Simulation summary

With GGA-PBEsol, we obtain for Ge2LuPt2 (space group No. 139) a ρ_calc of 13.17 g/cc, a mean NN distance of 2.592 angstrom, a lattice constant a of 4.290 angstrom, a c of 9.735 angstrom and an average of the 16 shortest interatomic distances from the Lu site of 3.251 angstrom.
With r2SCAN+rVV10, we obtain for Zr2Pt2Se5Te3 (space group Pm) (-0.8% uniaxial strain along [100]) a lattice constant a of 6.241 angstrom, a cell length b of 3.835 angstrom, a c of 12.62 angstrom, a ρ_calc of 7.434 g/cc, a mean NN distance of 2.607 angstrom and a minimum first-shell coordination distance d_min of Se of 2.540 angstrom.
Calculations on Cl6MgNaSb (space group No. 149) with r²SCAN yield a bulk modulus of 24 GPa.
Calculations on AlBNP (space group C2/m) (at 15 GPa) with rev-vdW-DF2 yield an electron effective mass m* of 0.39 m_0.
With GGA-PBEsol, we obtain for KLaI4 (space group P4/mmm) a lowest optical-branch frequency at the BZ center (negative for an imaginary mode) of 28.71 cm-1, a relative permittivity εr (electronic contribution, averaged over directions) of 4.453 and a directionally averaged long-wavelength refractive index of 2.110.
With r²SCAN, we obtain for Mg3Nb6O11 (space group No. 164) (-2.25% biaxial strain in (0001), no Poisson relaxation) a calculated min. direct gap of 0.975 eV.
With HISS, we obtain for Ag2IrCl6 (space group R-3) a calculated electronic band gap of 0.0 eV.
Calculations on AgIr7 (space group No. 225) with HSE yield a bulk modulus of 343 GPa.
With r2SCAN+SOC, we obtain for cubic perovskite KTO (remark: doubtful) a hole eff. mass (directional harmonic avg.) of 1.474 m_0.
With r²SCAN, we obtain for AgCo7 (space group No. 187) an electronic density of states near the Fermi level (within about 0.2 eV) of 0.808 states/eV per atom, a spin polarisation of the electronic states near the Fermi level of -69.80 % and a maximum local spin moment of 1.881 μ_B.
With PET-OMat-S (machine-learned potential), we obtain for FeSn4 (space group No. 124) (remark: doubtful: it relaxed to a cell whose proportions differ from the given one's by over 8%) an average volume per atom of 24 Å³/atom.
Calculations on NaAuO2 (sodium aurate) (space group No. 63) with r²SCAN yield a calculated min. direct gap of 1.977 eV.
Calculations on Al2MoTi3 (space group No. 123) with LAK yield an electronic density of states near the Fermi level (within about 0.2 eV) of 0.593 states/eV per atom.
Calculations on BGa2InP4 (space group No. 115) with WC (remark: doubtful: it includes the strain energy of another functional's geometry) yield an E_f of -0.1 eV per atom.
Calculations on AtCd4I7 (space group No. 8) with LDA yield a calculated electronic band gap of 1.8 eV.
Calculations on Al7P4Sb3 (space group No. 160) with MACE-MPA-0 (machine-learned potential) yield an E_f of -0.4 eV per atom.